First-principles data

crystal  symmetry  functional  remark  result
rhombohedral Ba8IrPt3  R-3m  r²SCAN+rVV10  -  number of electrons in occupied 5p states per Ba atom 6.0; band center ε_5p − E_F of occupied Ba states -13.93 eV; number of electrons in occupied 5d states per Ir atom 8.9; band center ε_5d − E_F of occupied Ir states -1.69 eV; number of electrons in occupied 5d states per Pt atom 9.5; band center ε_5d − E_F of occupied Pt states -2.85 eV
cubic BaLaRh4  F-43m  r2SCAN meta-GGA  metallic, and in good metals electrons carry most of the heat  κ_e (Wiedemann–Franz, 300 K) 20 W/mK; K/G 3.35; longitudinal wave velocity 4.22 km s⁻¹; sound velocity v_T (shear mode) 1.95 km s⁻¹; average elastic wave velocity v_m 2.20 km s⁻¹; Θ_D 244 K; κ_ph,min 0.63 W/mK
orthorhombic CuHfNi2  Pmmn  r2SCAN meta-GGA  -  Ni NQCC (absolute value) 3.18 MHz; highest NQR transition frequency for Ni 1.72 MHz; electric field gradient V_zz at Cu 4.46 ×10²¹ V/m²; asymmetry parameter of the electric field gradient at Cu 0.19; Cu NQCC (absolute value) 23.7 MHz; highest NQR transition frequency for Cu 11.9 MHz
triclinic C9H11Cl3N2O3  P-1  r²SCAN+rVV10  -  mean atoms-in-molecules (AIM) charge on C 0.58 e; mean atoms-in-molecules (AIM) charge on H 0.14 e; mean atoms-in-molecules (AIM) charge on O -1.21 e; mean atoms-in-molecules (AIM) charge on N -1.32 e; mean atoms-in-molecules (AIM) charge on Cl -0.17 e
VNi2Pt  I-4m2  r2SCAN meta-GGA  -  K_0 239 GPa
orthorhombic GaMn2  Pnma  r2SCAN meta-GGA  -  d_NN(Mn–Ga) 2.57 Å
monoclinic BaCl5La  C2/c  r²SCAN+SOC  -  hole-band spin splitting 0.00 meV; coefficient α of the SOC-induced valence-band spin splitting 0.00 eV Å; spin splitting of the conduction band 0.00 meV; k-linear conduction-band spin-splitting coefficient 0.00 eV Å
tetragonal BaGaRh2Sn  I4mm  r2SCAN meta-GGA  -  elastic modulus c11 122 GPa; elastic modulus c12 58.6 GPa; elastic modulus c13 41.2 GPa; elastic modulus c33 65.1 GPa; elastic modulus c44 40.8 GPa; elastic modulus c66 49.2 GPa
monoclinic GaS2Te3Y6  C2/m  r²SCAN+rVV10  -  elastic modulus c11 129 GPa; elastic modulus c12 35.9 GPa; elastic modulus c13 52.0 GPa; elastic modulus c22 129 GPa; elastic modulus c23 51.5 GPa; elastic modulus c33 121 GPa
tetragonal Ta5VW4  P4/mmm  r2SCAN meta-GGA  -  mean atoms-in-molecules (AIM) charge on Ta 0.54 e; mean atoms-in-molecules (AIM) charge on V 0.30 e; mean atoms-in-molecules (AIM) charge on W -0.75 e
monoclinic RhSi2Ta2  C2/m  r2SCAN meta-GGA  -  interband ε_2 at 3 eV 18; interband ε_2 at 5 eV 11
Ac4N2Te2Se  C2/m  r²SCAN+rVV10  -  electron DOS effective mass 1.6 m_e; N_c at 300 K 4.9e+19 cm^-3; energy difference between the first and second conduction bands 1.13 eV; hole effective mass 0.71 m_e; m*_DOS,h 1.1 m_e; effective DOS N_v (T = 300 K) 2.8e+19 cm^-3